* orthorhombic chromium dichloride (space group Pnnm): r²SCAN+U average spin moment per Cr atom including induced moments 4 μB
* Mg3Rh2Cu (space group Cmmm): r²SCAN volume 14.8 A^3/atom